Simulation summary

Crystal  Space group  Functional  Calculated band gap [eV]
Li6UO6  R-3  DFT (LDA)  2.20